Computed values

With PET-OMAD-S+D3(BJ) (machine-learned potential), we obtain for zirconium monotelluride (P4/nmm, #129) (under biaxial strain of +2.4% in the (001) plane) an E_strained − E_unstrained of 14.26 meV per atom and an average in-plane stress (tensile positive) of 3.645 GPa.
Calculations on columbium (Fddd, #70) (under biaxial strain of -0.75% in the (010) plane) with PET-OMAD-S (machine-learned potential) yield an E_strained − E_unstrained of 1.057 meV per atom and an average in-plane stress (tensile positive) of -1.303 GPa.
With r2SCAN+rVV10, we obtain for ordered HgSn₀.₅Si₀.₅As₂ (I4̄, #82) (under biaxial strain of +2% in the (001) plane) an E_strained − E_unstrained of 4.603 meV per atom and an average in-plane stress (tensile positive) of 1.387 GPa.
With LDA, we obtain for CdZn₂SeTe₂ (P2, #3) (under uniaxial strain of +2.4% in the [010] direction) an E_strained − E_unstrained of 2.947 meV per atom and an axial stress under uniaxial loading (tensile positive) of 1.622 GPa.